1. monoclinic CoSi2 (cobalt disilicide) [C2/m]: DFT-HSE06 computed band gap 0.00 eV